At the SevenNet-0 (machine-learned potential) level, W2RuAl3 (space group R-3m) shows a min. optical phonon freq. at Γ (imag. as negative) of 68.39 cm-1. According to r2SCAN, Co2Pt5Ir3Si5 (space group R3m) has a formation energy from the elements of -0.1 eV atom⁻¹.